{"formula": "RbNa2As", "sg": "Fm-3m", "xc": "r²SCAN+rVV10", "magnetization M [μB per atom]": 0.0}
{"formula": "Li5Pd4Pt", "sg": "P-6m2", "xc": "PBEsol", "electrical resistivity of a square nanowire 8 nm wide at 300 K (with SOC) [μΩ cm]": 7.30}
{"formula": "ZrTaB4", "sg": "R-3m, rhombohedral", "case": "(01-18) surface plane", "xc": "r2SCAN", "surface energy γ [J m⁻²]": 3.1}
{"formula": "tin monophosphide (SnP)", "sg": "Pnnm, orthorhombic", "xc": "r²SCAN+rVV10", "density [g/cm^3]": 5.39, "E_compound − E_competing phases [meV per atom]": 91, "cohesive energy [eV per atom]": 3.46, "DOS(E_F) [per eV per atom]": 0.19, "measured": "SnP (hexagonal): density = 4.98 g/cm³ (298 K)"}
{"formula": "RbPrSe4", "sg": "I4/mcm", "xc": "r²SCAN+rVV10", "remark": "4f moments left out", "magnetization M [μB per atom]": 0.0}
{"formula": "MgNb2N3", "sg": "P6_3/mcm, hexagonal", "xc": "r²SCAN, with independent particles", "extinction coefficient κ of the film at a wavelength of 248 nm": 1.65, "optical constant n of the film at a wavelength of 248 nm": 2.72}
{"formula": "vanadium dioxyfluoride (VO2F)", "sg": "Cc, monoclinic", "xc": "r²SCAN, of the electrons alone, at long wavelengths", "birefringence": 0.535, "n": 2.214}
{"formula": "zincblende germanium carbide", "sg": "F-43m, cubic", "xc": "HSE06", "magnetization M [μB per atom]": 0.0}
{"formula": "CuBe2BSe4", "sg": "I-42m", "xc": "r2SCAN", "magnetization M [μB per atom]": 0.0}
{"formula": "CaIn4Pb5", "sg": "Cmmm", "case": "(100) surface", "xc": "r2SCAN", "surface energy γ [J m⁻²]": 0.4}
{"formula": "TiPd5Hg2", "sg": "P4/mmm, tetragonal", "xc": "r2SCAN", "ΔH_f [eV per atom]": -0.4}
{"formula": "Mn2Fe3Al3", "sg": "C2/m, monoclinic", "xc": "phonons alone in PBEsol, with the spins held in order, at 300 K", "phonon-limited electrical resistivity at 300 K [μΩ cm]": 34.04, "electronic mean free path ℓ (300 K, phonon scattering only) [nm]": 5.3}
{"formula": "HgCdGa", "sg": "I4mm", "xc": "r²SCAN+rVV10", "spin polarization of the current (negative for minority spin) [%]": 0.00, "rms group velocity of electrons at the Fermi energy [10⁵ m/s]": 11.89, "minimum plasma frequency over all directions [eV]": 7.09, "resistivity–mean free path product [10⁻¹⁶ Ω m²]": 9.8, "minimum ρλ over the transport axes [10⁻¹⁶ Ω m²]": 9.5, "worst-axis ρλ product [10⁻¹⁶ Ω m²]": 10.6}
{"formula": "MgInSb", "sg": "P4/nmm, tetragonal", "xc": "r²SCAN+rVV10", "G-modulus [GPa]": 18, "modulus of elasticity in tension [GPa]": 46}
{"formula": "LiBiTe2", "sg": "R-3m", "xc": "r²SCAN+rVV10", "G-modulus [GPa]": 21, "modulus of elasticity in tension [GPa]": 52}
{"formula": "Ca3CoN3", "sg": "P6_3/m, hexagonal", "xc": "r2SCAN", "remark": "the magnetic order is undecided", "magnetization M [μB per atom]": 0.0}
{"formula": "Na2Sb5O12", "sg": "R3", "xc": "r2SCAN", "density [g/cm^3]": 5.44, "E_compound − E_competing phases [meV per atom]": 115, "cohesive energy [eV per atom]": 4.11, "DOS(E_F) [per eV per atom]": 0.43}
{"formula": "Sr5Ca4MgTe10", "sg": "R-3m", "xc": "r2SCAN", "calculated band gap E_g [eV]": 1.9}
{"formula": "calcium peroxide (CaO2)", "sg": "Cmce, orthorhombic", "xc": "HSE06", "calculated band gap E_g [eV]": 4.9}
{"formula": "ordered Sn0.5Si0.5O2", "sg": "I4_1/amd, tetragonal", "xc": "r2SCAN", "magnetization M [μB per atom]": 0.0}
{"formula": "YSiHBrF3", "sg": "Cmcm, orthorhombic", "xc": "r²SCAN with independent particles and HSE06's gap, at long wavelengths", "independent-particle birefringence Δn in the long-wavelength limit": 0.252, "zero-frequency IPA refractive index n(0)": 1.66}
{"formula": "Pd6ThO8", "sg": "Fm-3m, cubic", "xc": "SCAN", "magnetization M [μB per atom]": 0.0}
{"formula": "MgCdZn2Te4", "sg": "I-42m", "xc": "r²SCAN+rVV10", "ΔH_f [eV per atom]": -0.6}
{"formula": "chalcopyrite In0.5Ga0.5Sb", "xc": "HSE06", "calculated minimum direct energy gap [eV]": 0.58, "measured": "In0.5Ga0.5Sb (alloy, F-43m): band gap = 0.43 eV"}